At the HSE level, NbTi$_{2}$InB [P4/mmm] shows a bulk modulus K of 154 GPa.
At the GGA-PBEsol level, Sc$_{2}$ZnAl$_{3}$ [P6$_{3}$/mmc] shows a bulk modulus K of 91 GPa.
According to MACE-MPA-0 (machine-learned potential), TiSi$_{2}$Se$_{6}$ [P$\bar{3}$1m] has a bulk modulus K of 73 GPa.
At the MACE-MPA-0 (machine-learned potential) level, Ir2CoAl4 [R-3m] shows a bulk modulus K of 179 GPa.